Relaxed structures from a DFT study of interstitial H near the interface of amorphous ZrO2 on amorphous Al2O3

They can include metastable forms and reference structures, such as a clean host or a free molecule. Learned potentials proposed many of the starting structures, and made any amorphous part.

A periodic cell (Al104HO316Zr80, net moment 1 μB), relaxed in HSE06:
501
Lattice="11 11 0 -11 11 0 0 0 23.5601" pbc="T T T"
Al 3.268 7.18 0.114
Al 1.488 12.859 0.058
Al 3.311 18.212 0.11
O 0.73 4.539 0.165
Zr -0.005 6.603 0.194
O 0.753 15.538 0.169
Zr 0.032 17.594 0.161
Zr -6.332 13.226 0.386
Zr 4.742 13.244 0.449
Zr 1.14 20.506 0.42
O -3.82 7.269 0.511
O 7.136 7.274 0.48
O 2.162 11.3 0.546
O -1.331 3.043 0.559
O 3.703 5.453 0.564
Zr 1.132 9.482 0.588
O -8.679 11.185 0.606
O -1.36 14.125 0.606
O 3.768 16.51 0.594
Zr -2.809 12.777 0.787
Zr 8.178 12.768 0.804
O -2.087 10.906 0.896
O -0.883 8.288 1.094
Zr 8.063 8.921 1.064
Zr -2.937 8.962 1.051
Zr -6.451 10.014 1.103
Zr 4.521 9.976 1.053
O -0.873 19.318 1.062
O 1.695 18.595 1.274
O 1.732 7.575 1.403
O 8.614 10.931 1.421
O -6.572 7.835 1.453
O 4.42 7.756 1.453
O -3.607 4.997 1.605
O -3.587 16.023 1.603
O 0.907 1.98 1.701
O 6.336 9.805 1.765
O -4.578 9.946 1.792
O 0.959 13.111 1.759
Zr -5.642 5.799 1.924
Zr 5.328 5.807 1.897
O -6.577 12.06 1.979
O 4.331 12.051 1.991
O -5.985 14.651 1.97
O 5.017 14.67 2.012
O -0.844 5.817 2.133
O -0.763 16.918 2.118
Zr 0.022 3.844 2.174
Zr 0.027 14.927 2.236
O 0.777 20.843 2.407
O -3.934 12.545 2.547
O 6.936 12.598 2.517
O 3.197 9.84 2.571
O 0.648 9.925 2.554
O -7.657 9.887 2.723
Zr -8.903 11.612 2.781
Zr 2.082 11.643 2.795
O 1.599 4.366 3.147
Zr -0.407 8.173 3.12
O 8.505 8.951 3.122
O -2.486 9.054 3.127
Zr -0.361 19.09 3.078
Zr 2.944 7.901 3.244
O 1.609 15.429 3.182
Zr 2.983 18.954 3.278
Zr -2.669 5.355 3.353
O 3.915 6.12 3.388
O -4.315 6.722 3.392
O 6.638 6.72 3.381
Zr 7.434 10.805 3.448
Zr -2.743 16.37 3.407
O 3.952 17.17 3.403
Zr -5.762 13.38 3.539
O -1.495 3.607 3.578
Zr 5.214 13.377 3.595
O -1.487 14.68 3.619
Zr -3.634 10.78 3.664
O 1.248 18.15 3.928
O 1.18 7.179 4.004
O -1.883 11.773 4.141
O -7.653 12.579 4.112
O 3.339 12.576 4.141
O 9.089 11.745 4.183
O -4.05 14.908 4.189
O 6.978 14.934 4.213
O -1.634 6.995 4.404
O -1.609 17.97 4.397
O -5.003 9.503 4.483
O 6.08 9.589 4.462
O -9.988 11.744 4.485
O 1.009 11.818 4.513
Zr 2.728 4.935 4.656
O -6.54 14.869 4.704
O 4.461 14.908 4.708
Zr 2.744 16.009 4.687
Zr -3.533 7.932 4.889
Zr 7.472 7.975 4.871
Zr -2.612 13.519 4.984
Zr 8.376 13.519 5.01
O -0.117 19.984 4.988
O 3.471 8.451 5.112
O -0.196 8.999 5.073
O -4.449 12.371 5.05
O 6.533 12.431 5.066
O -7.556 8.389 5.185
Zr -0.588 10.899 5.513
Zr 10.41 10.856 5.53
O -2.648 9.824 5.598
O 1.854 3.37 5.686
O -3.48 6.002 5.739
O 8.475 9.694 5.652
O 1.885 14.415 5.709
O -3.476 16.984 5.684
Zr -0.027 7.146 6.04
Zr -8.632 12.388 5.974
Zr 2.371 12.418 6.005
Zr -5.132 15.729 5.997
Zr 5.883 15.727 6.002
Zr 4.795 9.456 6.149
Zr -0.075 18.169 6.071
O 1.657 5.902 6.166
Zr -6.221 9.429 6.2
O 1.623 16.947 6.175
O -0.97 1.946 6.282
O -0.755 5.191 6.309
O -6.826 11.404 6.321
O 4.177 11.423 6.324
O -1 12.949 6.282
O -0.761 16.192 6.311
O 4.191 5.884 6.459
O 4.17 16.876 6.475
O 6.527 8.334 6.65
O -3.25 3.497 6.683
O -4.458 8.329 6.678
O -3.259 14.496 6.657
O -9.701 10.873 6.787
O 1.302 10.888 6.792
Zr 0.77 4.125 7.234
O -6.083 14.247 7.213
O 4.913 14.245 7.2
Zr 0.765 15.143 7.237
O 1.144 8.083 7.445
Zr -2.468 5.28 7.525
Zr -5.274 12.4 7.546
Zr 5.753 12.406 7.505
Zr -2.472 16.261 7.519
O 1.122 19.102 7.458
O -1.596 7.328 7.647
Zr -3.18 9.739 7.577
Zr 7.827 9.722 7.575
O -1.086 10.477 7.559
O 9.93 10.476 7.584
O -1.595 18.318 7.637
Zr 2.911 6.891 7.689
O -3.237 11.838 7.71
O 7.785 11.828 7.662
Zr 2.888 17.904 7.689
O 1.597 2.317 7.933
O 5.84 10.352 7.945
O 1.57 13.324 7.94
O -4.542 5.278 7.987
O -7.214 8.725 7.997
O 3.799 8.725 7.958
O -5.168 10.34 7.962
O -4.538 16.282 7.974
Zr -1.428 1.621 8.26
Zr -1.436 12.621 8.271
O -0.96 3.736 8.422
Zr 0.737 9.875 8.437
O -0.973 14.736 8.419
O 1.586 5.444 8.546
Zr 0.75 20.887 8.46
O 1.572 16.457 8.551
O -6.976 12.007 8.918
O 4.023 12.013 8.923
Zr -5.867 15.236 9.046
Zr 5.125 15.229 9.032
O 6.186 13.425 9.246
O -4.822 13.431 9.272
O 4.122 6.062 9.445
O 4.116 17.056 9.449
O 0.01 0.736 9.526
O -2.37 5.594 9.548
O -2.613 9.284 9.482
O 8.382 9.262 9.479
Zr 4.323 10.039 9.543
O -0.009 11.719 9.527
O -2.368 16.595 9.544
Zr -6.675 10.044 9.578
O 3.253 3.639 9.776
O -8.792 10.437 9.806
O 2.201 10.431 9.778
Zr -8.737 12.789 9.798
Zr 2.262 12.777 9.797
O 3.241 14.633 9.763
Zr -1.523 7.457 9.895
Zr -1.521 18.452 9.912
O 0.076 8.708 10.032
O 0.076 19.709 10.038
O -2.029 2.186 10.12
O -2.032 13.193 10.126
O -5.221 8.521 10.195
O 5.775 8.516 10.179
O 2.311 7.398 10.297
O 2.31 18.396 10.305
Zr 2.166 5.33 10.491
Zr 2.175 16.324 10.489
O 0.86 3.722 10.634
Zr -1.375 4.071 10.611
Zr -1.376 15.075 10.622
O -5.163 10.973 10.712
O 5.832 10.961 10.699
O 0.855 14.737 10.654
O -0.351 6.068 11.079
Zr -6.518 7.284 11.099
Zr 4.478 7.292 11.098
Zr 5.59 12.895 11.118
O 5.594 15.047 11.07
O -5.394 15.058 11.086
O -0.362 17.073 11.101
Zr -3.699 9.631 11.188
Zr 7.292 9.62 11.184
Zr -5.395 12.907 11.153
O 3.66 9.133 11.441
Zr -0.803 0.871 11.468
O -7.333 9.125 11.454
Zr -0.806 11.869 11.476
O -7.303 12.6 11.472
O 3.685 12.607 11.476
O -2.538 7.86 11.576
Zr 1.556 8.95 11.565
O -2.534 18.86 11.589
Zr 1.562 19.944 11.573
O 1.292 1.446 11.752
O 1.287 12.448 11.753
O 8.235 11.335 11.912
O -2.771 11.353 11.928
O -2.752 4.462 12.112
O -2.74 15.478 12.125
O 3.271 5.918 12.201
O -4.817 6.572 12.188
O 6.183 6.583 12.195
O 3.264 16.907 12.203
O -0.807 2.756 12.251
Al -4.468 4.842 12.261
O -0.046 10.114 12.289
O -0.812 13.756 12.255
Al -4.456 15.856 12.278
O -0.038 21.113 12.279
Al 0.897 3.186 12.363
Al 0.891 14.19 12.378
Al -0.211 6.282 12.85
Al -8.271 12.219 12.932
Al 2.72 12.218 12.937
O 6.453 13.077 12.927
Al -0.213 17.282 12.87
O 1.142 7.468 12.998
O -4.543 13.104 12.962
O 1.145 18.46 13.014
Al -3.429 7.352 13.1
O 6.982 9.106 13.15
Al -3.431 18.357 13.116
O 0.718 4.802 13.19
O -4.004 9.108 13.152
O 0.695 15.793 13.229
O -8.886 10.462 13.39
O 2.098 10.471 13.414
O 2.214 2.894 13.547
Al -2.894 12.342 13.518
Al 8.099 12.322 13.501
O 2.202 13.889 13.568
O -1.881 6.307 13.658
O -1.879 17.322 13.689
Al 2.763 6.586 13.806
O 4.223 11.638 13.846
O -1.169 11.765 13.831
O 9.826 11.751 13.819
Al 2.757 17.572 13.81
O -6.773 11.653 13.86
O -4.377 4.624 14.016
O -4.354 15.663 14.037
Al 0.319 21.668 14.048
Al -2.59 4.547 14.101
O -7.445 8.176 14.122
O 3.547 8.192 14.132
Al 0.31 10.672 14.07
Al -2.575 15.569 14.136
O -2.367 2.812 14.422
Al -7.428 10.001 14.428
Al 3.565 10.012 14.447
Al -5.383 12.521 14.45
Al 5.615 12.507 14.411
O -2.35 13.833 14.44
O 4.397 5.892 14.655
O 7.028 11.445 14.702
O -3.966 11.453 14.709
O 4.393 16.869 14.652
Al 1.523 4.069 14.839
Al -4.143 9.681 14.829
Al 6.853 9.672 14.83
O -4.219 7.329 14.875
O 6.786 7.341 14.9
Al 1.521 15.064 14.87
O 0.843 1.179 15.071
Al -0.791 2.111 15.064
O 0.839 12.184 15.105
Al -0.785 13.12 15.089
O 1.959 5.812 15.24
Al -6.089 7.537 15.172
Al 4.907 7.559 15.185
Al 5.404 15.61 15.277
Al -5.578 15.653 15.293
O 1.965 16.807 15.261
O -0.19 3.821 15.435
O -5.821 9.481 15.408
O 5.179 9.492 15.417
O -0.21 9.641 15.413
O -0.195 20.627 15.378
O 5.204 13.822 15.524
O -5.77 13.872 15.532
O -0.18 14.829 15.502
O -2.787 9.173 15.84
O 8.229 9.17 15.82
O -2.593 5.192 15.933
O -7.991 10.733 15.951
O 3.02 10.751 15.977
O -2.57 16.212 15.98
Al -2.819 7.305 16.072
Al -2.798 18.309 16.09
O 2.368 3.156 16.163
Al -8.827 12.301 16.222
O 2.369 14.157 16.202
Al 2.16 12.303 16.264
O -1.046 7.072 16.358
O -1.022 18.079 16.396
Al 9.315 10.407 16.529
O -1.408 12.211 16.475
O 9.603 12.202 16.465
Al -0.803 5.159 16.569
Al -1.696 10.414 16.56
Al -0.762 16.186 16.63
Al 0.016 8.453 16.704
Al 0.056 19.455 16.675
O -6.696 7.362 16.836
O 4.327 7.39 16.848
Al 2.204 6.222 16.986
O 5.828 15.837 17.037
Al 2.259 17.235 17.001
O -5.163 15.903 17.058
Al -6.675 10.317 17.159
Al 4.307 10.298 17.203
O -5.758 11.78 17.262
Al -5.517 13.448 17.298
Al 5.457 13.42 17.3
O 1.619 18.909 17.338
Al -3.377 4.579 17.45
O 1.581 7.89 17.364
O 5.226 11.752 17.375
O 0.671 5.447 17.486
O 7.211 13.795 17.487
O -3.766 13.86 17.523
Al -3.386 15.668 17.504
O -3.706 7.135 17.625
O 0.715 16.488 17.557
Al 8.483 12.628 17.726
Al -2.518 12.653 17.734
O -3.653 18.168 17.674
O -0.671 9.709 17.845
O 8.008 10.947 17.803
O -3.01 10.977 17.805
O -0.642 20.708 17.799
O -8.54 12.514 17.929
Al 2.526 3.353 17.952
O -1.468 4.255 18.032
O 3.156 5.165 18.048
Al -5.419 7.642 17.989
Al 5.607 7.639 18
O 2.423 12.518 17.977
Al 2.506 14.363 17.996
O -1.416 15.375 18.134
O 3.18 16.161 18.082
O -5.463 9.377 18.177
O 5.532 9.366 18.21
O -8.026 10.072 18.406
O 2.935 10.056 18.43
Al 4.859 4.989 18.625
O 4.377 14.146 18.597
O -6.616 14.166 18.563
Al 4.896 15.962 18.626
Al 2.079 8.646 18.902
Al -4.08 10.187 18.911
Al 6.905 10.205 18.915
Al 2.114 19.662 18.867
O 1.133 3.507 19.097
Al 0.093 4.975 19.147
O -3.445 5.036 19.181
O 1.144 14.527 19.185
Al 0.129 16.027 19.234
O -3.408 16.117 19.237
O -1.913 2.01 19.305
O -5.707 6.578 19.34
O -1.857 13.041 19.287
O -1.309 6.639 19.358
O 5.279 6.594 19.353
Al -3.056 6.863 19.369
Al -0.327 21.375 19.414
Al -0.381 10.356 19.512
Al -8.36 11.511 19.454
Al 2.631 11.492 19.495
Al -3.012 17.934 19.46
O -3.323 8.762 19.641
Al -2.225 3.788 19.737
O 7.662 8.816 19.713
O -1.281 17.798 19.681
O 0.58 8.901 19.842
O -10.179 11.636 19.759
O 0.81 11.602 19.824
Al -2.213 14.815 19.757
O 0.649 19.968 19.823
O 1.098 6.174 20.095
O 2.981 7.939 20.212
O -4.349 11.409 20.245
O 1.097 17.209 20.205
O 3.009 18.921 20.166
Al -0.138 7.387 20.346
O 6.675 11.402 20.277
Al 0.944 2.323 20.398
O -8.297 13.024 20.46
O 2.709 13.001 20.515
Al 0.945 13.291 20.454
O 5.311 15.431 20.453
O -5.746 15.456 20.454
O -1.676 10.754 20.603
O 9.428 10.763 20.568
Al -7.095 14.246 20.627
Al 3.939 14.217 20.612
Al -0.015 18.534 20.598
O -0.769 4.167 20.703
Al -2.763 12.268 20.652
Al 8.234 12.256 20.711
O 3.727 10.634 20.779
O -7.323 10.653 20.775
O -0.772 15.125 20.79
O -3.317 14.015 20.889
Al 2.616 6.34 21.031
O 7.791 14.015 21.02
Al 2.675 17.327 21.016
O -3.745 6.895 21.114
Al -5.322 6.076 21.174
Al 5.666 6.09 21.178
O -3.767 17.94 21.178
Al -3.795 8.636 21.341
O 2.906 4.562 21.391
Al 7.228 8.675 21.423
Al -7.084 8.89 21.376
Al 3.931 8.882 21.422
Al -5.761 11.25 21.413
O 2.973 15.557 21.375
Al 5.255 11.27 21.45
O -5.381 9.339 21.557
O -6.001 13.241 21.631
O 5.042 13.232 21.629
O 5.645 9.358 21.698
Al -4.658 14.456 21.825
Al 6.362 14.473 21.831
O -6.696 6.974 21.933
O 4.286 6.968 21.951
O -0.6 7.688 21.991
O 0.449 2.425 22.126
H -0.374 8.637 22.197
O 0.483 13.369 22.222
Al 9.527 10.614 22.316
O 0.022 19.047 22.296
O -2.425 12.228 22.395
Al -1.642 10.657 22.474
O 8.474 12.01 22.482
Al -0.671 3.86 22.573
O -4.661 5.076 22.601
O -2.825 9.34 22.579
O 8.381 9.3 22.602
Al -0.655 14.838 22.618
O -4.641 16.059 22.587
O 1.884 6.483 22.669
O -0.014 10.113 22.7
O 1.961 17.405 22.685
O -1.633 5.396 22.966
O -1.586 16.491 22.974
O -7.871 8.97 23.065
O 3.158 8.975 23.12
O -10.942 10.941 23.079
Al 2.535 15.662 23.147
Al 2.466 4.571 23.155
O -5.897 11.308 23.2
O 5.112 11.344 23.236
Al 1.286 1.58 23.523
O 2.786 2.798 23.461
Al -3.272 5.693 23.52
O -4.39 13.676 23.477
O 6.633 13.71 23.49
O 2.906 13.934 23.496
Al -3.274 16.708 23.512

A periodic cell (Al104HO316Zr80, charge -1), relaxed in HSE06:
501
Lattice="11 11 0 -11 11 0 0 0 23.5601" pbc="T T T"
O 0.721 4.52 0.113
O 0.711 15.502 0.149
Al 3.28 18.133 0.084
Zr 0.024 17.542 0.164
Zr -0.012 6.531 0.264
Zr -6.375 13.24 0.449
Zr 4.615 13.215 0.42
Zr 1.084 20.449 0.382
O -1.376 3.039 0.53
O 3.895 5.314 0.514
O -4.099 7.202 0.466
O 7.122 7.232 0.474
O 2.349 11.162 0.483
O -1.397 14.068 0.521
O -8.705 11.115 0.571
O 3.743 16.421 0.552
Zr -2.896 12.776 0.798
Zr 8.106 12.786 0.797
Zr 8.053 8.864 1.037
Zr -6.594 9.992 1.045
O -1.302 7.951 1.139
Zr -3.123 8.849 1.078
Zr 4.493 10.012 1.076
O -0.917 19.255 1.052
O 1.623 18.557 1.266
O -6.667 7.776 1.439
O 1.276 7.776 1.382
O -2.516 10.904 1.355
O 8.544 10.925 1.405
O 4.364 7.639 1.515
O -3.584 4.981 1.563
O 0.879 12.962 1.64
O -3.576 15.97 1.606
O 0.851 1.882 1.665
O 6.309 9.733 1.75
O -4.799 9.803 1.805
Zr -5.622 5.792 1.861
Zr 5.363 5.684 2.012
O -6.706 12.047 2
O 4.384 12.011 1.981
O 4.989 14.626 1.985
O -0.833 5.585 2.069
O -6.018 14.615 2.083
O -0.779 16.833 2.111
Zr -0.032 3.724 2.196
Zr 0.024 14.805 2.163
O 0.551 10.066 2.351
O 0.704 20.822 2.366
O -4.087 12.624 2.53
O 3.203 9.801 2.644
O 6.975 12.614 2.609
O -7.73 9.847 2.714
Zr 1.974 11.553 2.732
Zr -8.953 11.561 2.777
Zr -0.325 8.389 2.899
O 1.63 4.284 3.046
O 8.506 8.927 3.107
O -2.538 9.056 3.125
O 1.604 15.323 3.112
Zr -0.32 19.05 3.065
Zr -2.647 5.366 3.332
O -4.266 6.743 3.307
Zr 2.991 7.869 3.252
Zr 3.018 18.899 3.267
O 3.922 6.056 3.443
Zr -3.617 10.813 3.414
Zr 7.443 10.757 3.355
Zr -2.668 16.34 3.396
O 3.984 17.115 3.382
O -4.321 17.674 3.405
O -1.503 3.554 3.632
Zr -5.828 13.294 3.626
Zr 5.156 13.372 3.59
O -1.49 14.591 3.567
O 1.188 7.169 3.875
O 1.291 18.067 3.885
O -7.736 12.573 4.132
O 3.281 12.551 4.083
O -1.971 11.722 4.218
O -4.004 14.953 4.23
O 6.973 14.974 4.204
O -1.55 7.004 4.287
O 8.988 11.668 4.299
O -1.582 17.949 4.39
O -4.907 9.619 4.485
O 6.131 9.636 4.492
O -10.032 11.699 4.488
O 0.951 11.786 4.478
Zr 2.724 4.786 4.579
Zr 2.693 15.986 4.627
O 4.422 14.896 4.701
Zr -3.482 7.98 4.846
O -6.529 14.814 4.774
Zr 7.493 7.946 4.9
O -0.048 9.072 4.895
Zr -2.63 13.506 5.021
O -0.049 19.953 4.955
O -7.498 8.379 5.144
O 3.507 8.377 5.1
O -4.493 12.45 5.093
Zr 8.31 13.515 5.051
O 6.402 12.581 5.228
O 1.733 3.329 5.646
Zr 10.402 10.808 5.555
Zr -0.627 10.856 5.556
O -3.459 6.044 5.695
Zr 0.155 7.168 5.708
O 8.584 9.511 5.741
O -2.465 9.597 5.731
O 1.845 14.407 5.672
O -3.446 17.006 5.761
Zr 2.325 12.403 5.932
O 1.747 5.871 6.039
Zr -8.664 12.374 6.004
Zr -5.089 15.716 6.03
Zr 5.871 15.758 5.965
Zr -0.091 18.151 6.092
Zr -6.18 9.445 6.162
Zr 4.797 9.464 6.151
O 1.607 16.938 6.156
O -0.971 1.957 6.282
O -6.819 11.424 6.318
O 4.136 11.409 6.299
O -0.98 12.939 6.296
O -0.77 16.16 6.295
O 4.155 16.884 6.439
O -0.731 5.463 6.476
O 4.273 5.887 6.528
O -4.514 8.309 6.615
O -3.202 3.589 6.686
O 6.503 8.348 6.66
O -3.251 14.47 6.699
O -9.71 10.861 6.804
O 1.299 10.865 6.773
Zr 0.744 4.158 7.224
O -6.051 14.233 7.233
O 4.907 14.286 7.187
Zr 0.761 15.124 7.23
O 1.081 8.034 7.34
Zr 5.73 12.431 7.423
Zr -5.213 12.367 7.509
O 1.12 19.106 7.452
Zr -2.528 5.408 7.552
Zr 2.94 6.877 7.632
Zr 7.812 9.742 7.59
O -1.046 10.443 7.607
O 9.927 10.492 7.616
O 7.781 11.845 7.606
Zr -2.447 16.236 7.561
Zr -3.132 9.536 7.652
O -3.203 11.769 7.659
Zr 2.895 17.902 7.654
O -1.534 18.251 7.699
O 1.629 2.354 7.926
O -2.089 7.561 7.918
O 3.76 8.742 7.936
O 5.818 10.376 7.923
O 1.586 13.323 7.916
O -4.584 5.332 7.957
O -7.223 8.724 7.966
O -5.152 10.31 7.971
O -4.501 16.258 8.015
Zr -1.427 1.646 8.249
Zr -1.453 12.575 8.269
O -0.928 3.744 8.417
Zr 0.762 9.819 8.409
O -0.97 14.728 8.434
O 1.644 5.444 8.489
O 1.574 16.456 8.536
Zr 0.746 20.874 8.483
O -6.991 11.984 8.911
O 4.002 12.01 8.912
Zr -5.855 15.215 9.044
Zr 5.116 15.238 9.013
O 6.171 13.43 9.21
O -4.812 13.393 9.271
O 4.139 6.061 9.449
O 4.103 17.064 9.437
O 0.035 0.768 9.518
O 8.37 9.248 9.469
Zr -6.669 10.026 9.542
Zr 4.318 10.053 9.535
O 0.022 11.73 9.528
O -2.374 5.585 9.581
O -2.373 16.576 9.589
O -2.552 9.497 9.65
O 3.258 3.641 9.777
O -8.793 10.413 9.822
O 2.201 10.409 9.779
Zr -8.708 12.782 9.784
Zr 2.246 12.761 9.771
O 3.243 14.634 9.761
Zr -1.514 18.432 9.926
Zr -1.592 7.518 9.967
O 0.081 8.69 10.02
O -2.026 2.203 10.114
O -2.037 13.174 10.125
O 0.067 19.714 10.054
O -5.201 8.506 10.18
O 5.773 8.526 10.169
O 2.318 7.403 10.288
O 2.299 18.399 10.318
Zr 2.198 5.341 10.46
Zr 2.173 16.328 10.475
Zr -1.367 4.096 10.614
Zr -1.371 15.052 10.626
O 0.857 3.783 10.655
O -5.217 10.962 10.746
O 5.839 10.971 10.688
O 0.849 14.741 10.653
O -0.393 6.1 11.113
Zr -6.51 7.279 11.091
Zr 4.487 7.297 11.093
Zr 5.585 12.91 11.082
O -5.376 15.051 11.082
O 5.618 15.063 11.053
O -0.352 17.076 11.108
Zr 7.295 9.632 11.182
Zr -3.737 9.674 11.247
Zr -5.373 12.903 11.158
O 3.664 9.134 11.444
Zr -0.785 0.886 11.454
Zr 1.558 8.946 11.55
O -7.318 9.109 11.461
Zr -0.816 11.847 11.458
O -7.288 12.64 11.479
O 3.685 12.602 11.457
O -2.606 7.882 11.632
O -2.537 18.872 11.594
Zr 1.578 19.948 11.575
O 1.307 1.472 11.744
O 1.281 12.439 11.75
O 8.252 11.339 11.905
O -2.798 11.393 11.969
O -2.738 4.479 12.14
O -2.732 15.474 12.147
O -0.799 2.756 12.25
O 3.26 5.921 12.197
O -4.84 6.571 12.224
O 6.186 6.581 12.194
O 3.262 16.912 12.207
Al -4.457 4.843 12.27
O -0.052 10.104 12.29
O -0.815 13.733 12.251
Al -4.45 15.852 12.279
O -0.024 21.135 12.28
Al 0.9 3.211 12.366
Al 0.887 14.178 12.369
Al -0.224 6.294 12.873
Al -8.263 12.242 12.927
Al 2.723 12.22 12.917
O 6.462 13.098 12.901
Al -0.207 17.285 12.875
O 1.146 7.468 13.01
O -4.54 13.13 12.978
O 1.149 18.465 13.027
O 6.972 9.116 13.146
Al -3.433 18.366 13.111
O 0.678 4.802 13.238
Al -3.47 7.366 13.152
O -4.047 9.12 13.216
O 0.68 15.782 13.229
O -8.88 10.482 13.397
O 2.105 10.477 13.409
Al 8.112 12.348 13.486
Al -2.889 12.362 13.538
O 2.214 2.915 13.555
O 2.206 13.89 13.552
O -1.895 6.337 13.701
O -1.879 17.336 13.689
Al 2.753 6.593 13.805
O 4.23 11.657 13.837
O 9.825 11.765 13.831
Al 2.764 17.588 13.812
O -6.764 11.661 13.855
O -1.175 11.757 13.855
O -4.373 4.633 14.033
Al -10.678 10.689 14.046
O -4.361 15.661 14.041
Al -2.585 4.573 14.124
O 3.555 8.196 14.13
Al 0.313 10.674 14.061
Al -2.578 15.575 14.129
O -7.442 8.193 14.153
O -2.354 2.835 14.428
Al -7.429 10.022 14.439
Al 3.576 10.021 14.434
Al -5.384 12.54 14.441
Al 5.623 12.538 14.385
O -2.34 13.844 14.454
O 4.39 5.887 14.653
O -3.969 11.485 14.744
O 7.031 11.471 14.688
O 4.388 16.877 14.675
Al 6.857 9.699 14.821
Al 1.518 15.074 14.848
Al 1.511 4.082 14.852
O -4.231 7.316 14.929
O 6.787 7.342 14.891
Al -4.154 9.718 14.873
O 0.847 1.201 15.071
Al -0.787 2.13 15.074
O 0.844 12.188 15.097
Al -0.779 13.121 15.096
Al -6.091 7.545 15.201
Al 4.914 7.557 15.173
O 1.95 5.824 15.257
Al -5.583 15.648 15.296
Al 5.416 15.629 15.299
O 1.953 16.818 15.253
O 5.186 9.504 15.412
O -0.202 9.638 15.399
O -0.19 20.65 15.383
O -0.183 3.836 15.503
O -5.827 9.507 15.454
O 5.23 13.83 15.541
O -0.172 14.827 15.503
O -5.78 13.862 15.55
O 8.229 9.186 15.812
O -2.788 9.179 15.851
O -2.583 5.213 15.97
O -7.977 10.767 15.961
O 3.045 10.769 15.965
O -2.573 16.219 15.966
Al -2.805 7.305 16.097
Al -2.79 18.313 16.065
O 2.365 3.175 16.177
Al -8.831 12.321 16.229
Al 2.181 12.32 16.227
O 2.381 14.175 16.173
O -1.033 7.086 16.403
O -1.02 18.09 16.374
Al -1.689 10.423 16.544
Al 9.319 10.427 16.524
O -1.402 12.221 16.491
O 9.618 12.227 16.478
Al -0.782 5.183 16.627
Al -0.776 16.183 16.61
Al 0.041 8.465 16.701
Al 0.052 19.467 16.673
O 4.345 7.385 16.837
O -6.667 7.379 16.865
Al 2.21 6.237 16.995
Al 2.223 17.235 16.994
O -5.152 15.896 17.054
O 5.842 15.885 17.058
Al -6.66 10.305 17.166
Al 4.326 10.297 17.189
O 1.617 7.914 17.343
O -5.747 11.766 17.349
Al -5.519 13.436 17.312
Al 5.479 13.415 17.313
O 1.618 18.917 17.332
O 5.256 11.745 17.42
Al -3.372 4.646 17.505
O 7.224 13.841 17.528
O -3.772 13.854 17.55
Al -3.369 15.667 17.51
O 0.682 16.507 17.549
O 0.674 5.516 17.577
O -3.645 7.152 17.69
Al 8.495 12.66 17.733
O -3.628 18.154 17.659
O -0.665 9.718 17.817
O -2.994 10.973 17.825
O 8.012 10.981 17.782
Al -2.515 12.653 17.752
O -0.648 20.715 17.8
O -8.569 12.528 17.939
O 2.444 12.531 17.933
Al 2.508 3.369 17.966
Al -5.382 7.635 18.011
Al 5.63 7.628 17.981
Al 2.503 14.373 17.968
O -1.461 4.346 18.1
O 3.156 5.178 18.054
O -1.456 15.359 18.101
O 3.162 16.172 18.066
O -5.449 9.366 18.204
O 5.549 9.354 18.188
O -8.02 10.068 18.403
O 2.949 10.051 18.414
Al 4.858 4.976 18.603
O -6.638 14.163 18.55
O 4.371 14.161 18.565
Al 4.872 15.978 18.62
Al 2.102 8.635 18.901
Al -4.085 10.2 18.924
Al 6.903 10.233 18.881
Al 2.127 19.654 18.869
O 1.142 3.553 19.144
O 1.111 14.542 19.123
O -3.415 5.094 19.25
Al 0.104 16.057 19.229
O -1.884 2.042 19.306
Al 0.121 5.06 19.264
O 5.306 6.569 19.319
O -1.871 13.026 19.32
O -3.402 16.116 19.259
O -5.709 6.58 19.357
Al -0.338 10.352 19.45
Al 2.647 11.514 19.441
Al -2.966 17.957 19.426
Al -0.323 21.375 19.416
Al -2.999 6.912 19.465
Al -8.351 11.504 19.451
O -1.236 17.806 19.631
O -1.265 6.749 19.684
O -3.322 8.807 19.716
O 7.705 8.852 19.66
O 0.82 11.616 19.74
Al -2.21 3.817 19.764
O 0.593 8.9 19.79
O -10.17 11.631 19.758
Al -2.22 14.811 19.767
O 0.66 19.974 19.824
O 3.026 7.933 20.214
O 6.709 11.431 20.249
O 1.118 17.217 20.182
O 3.02 18.916 20.168
O 1.114 6.208 20.279
O -4.33 11.396 20.276
Al 0.954 2.315 20.397
Al 0.938 13.301 20.375
O -5.712 15.412 20.415
O 5.302 15.422 20.426
O -8.288 13.007 20.465
O 2.693 13.022 20.451
Al -0.033 7.508 20.647
O -1.574 10.752 20.622
O 9.437 10.783 20.57
Al -7.079 14.228 20.611
Al 3.935 14.212 20.582
Al 0.009 18.535 20.597
O -0.765 4.18 20.74
O 3.789 10.728 20.698
Al -2.759 12.245 20.706
Al 8.257 12.273 20.701
O -0.787 15.212 20.744
O -7.294 10.634 20.772
O -3.225 13.992 21.001
O 7.798 14.019 21.03
Al 2.681 17.305 21.017
Al 5.776 6.043 21.085
Al 2.698 6.327 21.082
O -3.719 17.977 21.119
Al -5.317 6.061 21.167
O -3.759 6.931 21.179
O 2.933 4.532 21.398
Al -3.791 8.667 21.415
Al 7.225 8.704 21.357
Al -7.072 8.874 21.384
Al 3.877 9.031 21.355
Al -5.763 11.275 21.45
Al 5.303 11.302 21.426
O 2.965 15.53 21.356
O 5.636 9.373 21.586
O -5.983 13.219 21.605
O 5.031 13.219 21.593
O -5.374 9.357 21.677
H 1.752 9.727 21.761
Al -4.65 14.431 21.828
Al 6.348 14.442 21.828
O -6.704 6.947 21.93
O 4.394 6.856 21.88
O 0.429 2.389 22.114
O 0.419 13.4 22.093
Al 9.491 10.621 22.317
O 0.034 19.037 22.3
O -0.03 8.002 22.354
Al -1.547 10.612 22.395
O -2.597 12.013 22.482
O 8.44 12.012 22.481
O -4.543 16.05 22.497
Al -0.671 3.849 22.569
O -4.655 5.039 22.566
O -2.688 9.276 22.64
O 8.353 9.298 22.584
Al -0.677 14.835 22.564
O 1.934 17.345 22.673
O 2.065 6.45 22.819
O -1.631 5.463 22.94
O -7.917 8.915 23.043
O -1.594 16.479 22.961
O 3.393 8.867 23.142
Al 2.485 15.546 23.125
O 0.023 21.925 23.074
Al 2.495 4.548 23.165
O -0.018 10.956 23.152
O -5.936 11.35 23.234
O 5.129 11.324 23.214
O 2.76 13.783 23.433
Al 1.256 1.515 23.496
O 2.75 2.764 23.474
Al -3.301 5.708 23.487
Al 3.652 7.043 23.518
Zr 1.285 9.459 23.543
Al 1.244 12.519 23.472
O -4.456 13.713 23.505
O 6.555 13.679 23.494
Al -3.266 16.669 23.525
